Calculated properties

compound	symmetry	case	theory	remark	electron effective mass m* [m₀]	expt.
alpha-quartz silica	P3121	biaxially strained by -1.2% in the (0001) plane	PW91	-	0.64	SiO2 (amorphous): electron mass = 0.5 m_e (film, tunnelling effective mass, thermally grown thin oxide, Fowler-Nordheim tunnelling)
WMoS3Te	P3m1	biaxially strained by +2% in the (0001) plane	PBE+D3(BJ)	doubtful: the gap is so narrow that the bands may be inverted	0.41	-
CuMn2InTe4	I-42m	-	DFT (PBEsol)	-	0.70	-
Ag5Cl4Br	I4/mmm	-	r2SCAN meta-GGA	-	0.27	-
BaSrZrTiO6	Pmm2	+1.5% uniaxial strain along [001], other dimensions held	DFT (PBE)	-	0.69	-
Ca2Mg4AsBi3	Cm	+2.4% [001] uniaxial strain	SCAN	-	0.06	-
LaYAl2O6	I-42m	-	AM05	-	0.61	-
MgNiO2	R-3m	biaxially strained by +1.2% in the (0001) plane	DFT (PBEsol)	-	1.82	-
YAlN2	P4/mmm	-	LDA (VWN)	-	0.08	-
HfZrO4 (HZO)	P-4m2	+3% [001] uniaxial strain, lateral dimensions fixed	DFT (PBE)	-	0.97	-
Ga2SeS	P63mc	-1.5% (0001) biaxial strain, out-of-plane dimension fixed	r²SCAN+D3(BJ)	-	0.49	-
Ba2BiSbO6	Fm-3m	+1.2% biaxial strain in the (001) plane	r2SCAN meta-GGA	-	0.33	-
AlTaO4	Pbcn	-0.5% biaxial strain in the (001) plane	DFT (PBEsol)	doubtful	0.85	-
ZnPbO2	P4mm	-2% [100] uniaxial strain	rev-vdW-DF2	-	0.65	-
Sc3InN4	R-3m	-3% (0001) biaxial strain, out-of-plane dimension fixed	DFT (PBEsol)	-	0.38	-
Cs3AgO	P63/mmc	-	DFT (PBEsol)	-	0.59	-